With r²SCAN, we obtain for MgInAlSiS6 (P3_1, trigonal) a bulk modulus of 31 GPa.
Calculations on AsTeF (Cmc21) with r2SCAN+rVV10 yield a density of 5.38 g/cm³, an energy above competing phases of 127 meV/atom and a cohesive energy of 3.05 eV/atom.
Calculations on Sr2CuTaO6 (R-3, rhombohedral) with PBE0 yield a net magnetic moment of 0.00 μB per atom.
Calculations on BaYNiO4 (Pnma, orthorhombic) with r2SCAN+U yield a net magnetic moment of 0.00 μB per atom.
With HSE06+D3, we obtain for FeSnSe3 (P-1, triclinic) a theoretical band gap of 0.99 eV.
With r2SCAN+rVV10, we obtain for CuPdTe3 (P-3m1, trigonal) a density of 7.57 g/cm³, an energy above competing phases of 11 meV/atom, a cohesive energy of 3.44 eV/atom and a states at Fermi level of 0.52 per eV per atom.
With r²SCAN, we obtain for W2B (I4_1/amd, tetragonal) a shear modulus of 193 GPa and a Young's modulus of 487 GPa.
Calculations on perovskite ScVO3 (u: 8.0, double counting: following, bands: r2scan, kelvin: 600) with r2SCAN+DMFT at 600 K with U = 8 eV yield a magnetic ions' share of the states at the poorer edge of the gap by DMFT, taken as 0 if there is no gap or a wide band sets it of 84 %.
Calculations on ScGa3O6 (P-1) with r²SCAN yield a formation energy of -2.52 eV per atom.
Calculations on PdTl (P2_13, cubic) with r²SCAN yield a volume of 19.5 Å³ per atom.
Calculations on TiTcO4 (P-42_1m, tetragonal) with r²SCAN yield a lead of the best altermagnetic order over the best other of -1.4 meV per magnetic atom.
With r²SCAN, we obtain for InAl3O6 (Pbcn, orthorhombic) a net magnetic moment of 0.00 μB per atom.
Calculations on Fe3CoB3 (Cmcm, orthorhombic) with r²SCAN (remark: the magnetic order is undecided) yield a largest atomic moment of 2.84 μB, a magnetisation of 1.39 T, a size of the spin polarisation at Fermi level of 7 % and a lead of parallel spins over the best other order of 1 meV per magnetic atom.
Calculations on AcCrGe3 (P6_3/mmc, hexagonal) (double counting: fixed, bands: r2scan, kelvin: 600) with r2SCAN+DMFT at 600 K with a fixed double counting, paramagnetic yield a paramagnet's gap by DMFT of 0.0 eV, a paramagnet's largest lasting local moment along one axis by DMFT of 2.51 μB and a largest instantaneous local moment along one axis by DMFT of 3.05 μB.
Calculations on MoCrRh5Pt (Amm2, orthorhombic) with r2SCAN+Gutzwiller yield a mass enhancement by the Gutzwiller approximation of 1.10 and a root-mean-square local moment along one axis by the Gutzwiller approximation, on the most magnetic site of 1.91 μB.
Calculations on TiIn2C (I4/mmm) with r²SCAN yield a theoretical band gap of 0.00 eV.
Calculations on Pb3SnTe4 (P4/mmm, tetragonal) with r2SCAN+rVV10 yield a theoretical least direct gap of 0.51 eV.
Calculations on SnGeC (Cmmm, orthorhombic) with r²SCAN yield a volume of 22.9 Å³ per atom.
Calculations on YAg3Sb2 (P4/nmm, tetragonal) with r2SCAN+rVV10 yield a volume of 21.8 Å³ per atom.
Experimentally, NbC (Fm-3m) has a formation enthalpy of -140.4 kJ/mol (298 K). Calculations on NbC (P6_3/mmc, hexagonal) (spin polarization neglected) with r²SCAN yield a formation energy of -0.57 eV per atom.
In experiments on MoB2 (phase not stated), the Young's modulus is 569 GPa. With r²SCAN, we obtain for beta-MoB2 a shear modulus of 237 GPa and a Young's modulus of 567 GPa.
With PET-MAD, harmonic, on a structure that the potential relaxed and DFT didn't, we obtain for YSbSe4 (C2/m, monoclinic) a lowest optical phonon at Γ (negative if imaginary) by a learned potential of 28 cm⁻¹, a highest phonon at Γ without the LO shift by a learned potential of 281 cm⁻¹, a lowest phonon among the waves that double the cell (negative if imaginary) by a learned potential of 18 cm⁻¹, a most imaginary phonon (negative, or 0 if there is none) by a learned potential of 0 cm⁻¹, a top of the phonon spectrum by a learned potential of 284 cm⁻¹ and a mean phonon frequency by a learned potential of 125 cm⁻¹.
Calculations on TiCo2As (Fm-3m, cubic) with r²SCAN yield a formation energy of -0.30 eV per atom.
With r²SCAN, we obtain for Ti5MoAl2 (Amm2, orthorhombic) a volume of 16.3 Å³ per atom.